Simulation summary

1. TaAl3 (I4/mmm), D022 structure, in tension along [100], other stresses relaxed: DFT (r2SCAN) (remark: this method missed its lab check; in r2SCAN an instability sets in before the peak) ideal tensile strength (first maximum of the true stress) 23.6 GPa, normalised ideal strength σid/E 0.104
2. InAs (F-43m), uniaxial tension along [100] superimposed on a constant hydrostatic pressure of 8 GPa, other stress components relaxed, stress and strain relative to the hydrostatic state: HSE06 on r2SCAN geometries (remark: not checked against measurements; in r2SCAN an instability sets in before the peak) tensile σ_ideal (estimated at r2SCAN ε_peak) 19.3 GPa